Co3Ni2Si10 (C2/m), +2% uniaxial strain along [010] / MACE-MPA-0 (machine-learned potential) / strain-induced change in total energy 3.058 meV per atom / σ_uniaxial (tensile > 0) 3.739 GPa
ordered GaTe₀.₅Se₀.₅ (#164), uniaxial [1-100] strain of +1.5% / MACE-MPA-0+D3(BJ) (machine-learned potential) / strain-induced change in total energy 1.176 meV per atom / σ_uniaxial (tensile > 0) 0.926 GPa
NbMoRu2 (P4/mmm), +1.5% biaxial strain in the (100) plane / PET-OMAD-S (machine-learned potential) / strain-induced change in total energy 7.586 meV per atom / average in-plane normal stress (+ tensile, − compressive) 5.297 GPa
beta-N₄Si₃, -0.8% equibiaxial strain in (11-20) / PET-OMAD-S (machine-learned potential) / strain-induced change in total energy 1.894 meV per atom / average in-plane normal stress (+ tensile, − compressive) -3.639 GPa
N₅Sc₃Y₂ (#166), -4.5% equibiaxial strain in (0001) / vdW-DF-C09 / strain-induced change in total energy 73.17 meV per atom / average in-plane normal stress (+ tensile, − compressive) -22.39 GPa
Fe₃Ni₄ (#12), -2% equibiaxial strain in (100) / PET-OMat-S (machine-learned potential) / strain-induced change in total energy 7.888 meV per atom / average in-plane normal stress (+ tensile, − compressive) -5.873 GPa
BInP₂ (#115), +4.5% equibiaxial strain in (001) / r2SCAN / strain-induced change in total energy 36.14 meV per atom / average in-plane normal stress (+ tensile, − compressive) 6.819 GPa
Rh₂Si₂Th (#139), -1.2% equibiaxial strain in (100) / PET-OMat-S (machine-learned potential) / strain-induced change in total energy 3.954 meV per atom / average in-plane normal stress (+ tensile, − compressive) -3.143 GPa
BaCa₂OPb (#123), -0.5% equibiaxial strain in (100) / SevenNet-0 (machine-learned potential) / strain-induced change in total energy 0.249 meV per atom / average in-plane normal stress (+ tensile, − compressive) -0.291 GPa
CoIrRuW (#47), uniaxial [100] strain of -0.75% / MACE-MPA-0 (machine-learned potential) / strain-induced change in total energy 0.691 meV per atom / σ_uniaxial (tensile > 0) -2.160 GPa
Mo₃W₄ (#69), +1% equibiaxial strain in (001) / EAM (force field) / strain-induced change in total energy 4.922 meV per atom / average in-plane normal stress (+ tensile, − compressive) 4.881 GPa
LuO₃Y (#156), uniaxial strain ∥ [11-20]: +1%, transverse dimensions constant / PBE / strain-induced change in total energy 1.045 meV per atom / σ_uniaxial (tensile > 0) 2.442 GPa
NbO₅Ta (#10), (001)-plane biaxial strain: +2.4%, cell clamped out of plane / r2SCAN / strain-induced change in total energy 2.745 meV per atom / average in-plane normal stress (+ tensile, − compressive) 1.348 GPa
ordered Si₀.₂₅Ge₀.₇₅ (#115), (001)-plane biaxial strain: -3%, cell clamped out of plane / GFN1-xTB (tight binding) / strain-induced change in total energy 24.20 meV per atom / average in-plane normal stress (+ tensile, − compressive) -5.865 GPa
Al₈C₃Si₃ (#8), (001)-plane biaxial strain: +3%, cell clamped out of plane / MACE-MPA-0 (machine-learned potential) / strain-induced change in total energy 16.42 meV per atom / average in-plane normal stress (+ tensile, − compressive) 5.284 GPa
Mg₂O₃Zn (#164), uniaxial [0001] strain of +1% / PBE / strain-induced change in total energy 0.781 meV per atom / σ_uniaxial (tensile > 0) 2.825 GPa
antifluorite Li2Te (Fm-3m), +0.75% uniaxial strain along [001] / PBEsol+D3(BJ) / strain-induced change in total energy 0.146 meV per atom / σ_uniaxial (tensile > 0) 0.302 GPa
Ba₂Cu₃LaO₇ (#47), +0.8% equibiaxial strain in (001) / CHGNet 0.3.0 (machine-learned potential) / strain-induced change in total energy 1.081 meV per atom / average in-plane normal stress (+ tensile, − compressive) 1.421 GPa
NiO, sheet, biaxial strain ε_∥ = -1.5% / LDA (remark: doubtful) / strain-induced change in total energy 10.33 meV per atom / average in-plane stress (tensile positive) -3.748 N/m
FeNiPt₂ (#47), uniaxial [001] strain of -2.4% / MACE-MPA-0 (machine-learned potential) / strain-induced change in total energy 6.978 meV per atom / σ_uniaxial (tensile > 0) -7.177 GPa
ordered In₀.₂₅Al₀.₇₅As (#38), -1% equibiaxial strain in (010) / PBEsol / strain-induced change in total energy 2.072 meV per atom / average in-plane normal stress (+ tensile, − compressive) -1.366 GPa
M'-type LuO₄Ta, uniaxial [010] strain of +1.5% / SevenNet-l3i5 (machine-learned potential) / strain-induced change in total energy 0.807 meV per atom / σ_uniaxial (tensile > 0) 1.425 GPa
HfN₃NbTa (#44), uniaxial strain ∥ [001]: +3.6%, transverse dimensions constant / PET-OMat-S (machine-learned potential) / strain-induced change in total energy 16.56 meV per atom / σ_uniaxial (tensile > 0) 12.41 GPa
C₄GeSi₄Sn (#44), (001)-plane biaxial strain: +2%, cell clamped out of plane / PBE (remark: doubtful) / strain-induced change in total energy 10.74 meV per atom